Simulation summary

HISS+SOC predicts that SrCaPt2Al in Imm2 has a cell volume per atom of 23 Å^3/atom.

DFT (PBEsol) predicts that BiGa2S8Sb in Cmmm has a cell volume per atom of 22 Å^3/atom.

DFT (PBEsol) gives mercury zinc telluride (HgZnTe2) in I-42d (at 1.5 GPa) a cell volume per atom of 30 Å^3/atom.

r²SCAN+D3(BJ) gives calcium gold indium sulfide (CaAu2InS4) in I-42m a cell volume per atom of 21 Å^3/atom.

MS-PBEl predicts that ZrAlB4 in Pmmm (1 + 1 superlattice) has a cell volume per atom of 9 Å^3/atom.

PBEsol+D3(BJ) predicts that GeI2Sr4Te in P2/m (-3% uniaxial strain along [100]) has a cell volume per atom of 35 Å^3/atom.

r2SCAN meta-GGA predicts that orthorhombic tungsten phosphide has a heat of formation of -0.4 eV/atom.

r2SCAN meta-GGA predicts that Pt2Cu3 in C2/m has a mass per unit volume of 14.64 g/cm3, a mean nearest-neighbour distance of 2.585 Å, an a of 8.264 Å, a b of 3.790 Å, a c lattice constant of 5.859 Å and a β (conventional cell) of 134.1 deg.

DFT (PBEsol) predicts that potassium tantalum oxide (K7TaO6) in R3 has a cell volume per atom of 18 Å^3/atom.

optB88-vdW gives the Pt-Au compound Pt3Au in Cmmm (remark: doubtful) a mean magnitude of the group velocity on the Fermi surface of 3.551 10⁵ m/s.

AM05 predicts that lithium rhodium germanide (LiRh2Ge) in Fm-3m has an electronic density of states near the Fermi level (within about 0.2 eV) of 0.253 states/eV per atom and a mean magnitude of the group velocity on the Fermi surface of 8.486 10⁵ m/s.

HSE06 hybrid DFT gives the Y-Sc-Zn compound YScZn6 in P4/mmm (remark: without LO-TO splitting) a highest Γ-point phonon frequency of 253 cm-1.

r2SCAN meta-GGA gives indium gallium arsenide (InGa5As6) in Pmm2 a wavenumber of the lowest-lying optical phonon at the Brillouin zone centre (negative if imaginary) of 51.48 cm-1, an average lattice thermal conductivity at 300 K of 22.16 W/(m K) and an isotropic average of the lattice thermal conductivity tensor at 300 K in the absence of isotopic disorder of 22.41 W/(m K).

r2SCAN meta-GGA gives the Ti-Rh compound Ti2Rh in I4/mmm (-3% uniaxial strain along [001]) a cell volume per atom of 15 Å^3/atom.

DFT (PBEsol) predicts that Ag2GeHgSSe2Te in P1 has a polycrystalline transverse sound velocity of 1.480 km s⁻¹ and a Debye temperature derived from elastic moduli of 167.3 K.

B3PW91 predicts that Cu2GaInSe2Te2 in C2 has a computed band gap of 1.2 eV.